DFT results

InMg3Rh (Cmcm, orthorhombic), (110) facet by DFT (r2SCAN) => surface formation energy 1.0 J/m2